Simulation summary

crystal; symmetry; theory; ε2^inter(3 eV); ε2^inter(5 eV)
rhombohedral Y₃MgRh₄; R3̄m, #166; DFT (r2SCAN); 8.8; 10